When HgTe (F-43m) is measured, the density is 8.17 g/cm³. We ran r²SCAN on tetragonal mercuric telluride (No. 136) and found that its lattice constant a is 8.045 Å, its lattice constant c is 4.655 Å, its density is 7.236 g/cm³, its mean distance to the nearest neighbour is 2.815 Å and its shortest distance from Hg to another atom is 2.815 Å.
When tetragonal NaFeP (No. 129) is calculated with r²SCAN, the lattice constant a is 3.767 Å, the lattice constant c is 6.635 Å, the density is 3.873 g/cm³, the mean distance to the nearest neighbour is 2.439 Å, the shortest distance from Na to its first shell of neighbours is 2.917 Å and the longest distance from Na to its first shell of neighbours is 3.767 Å.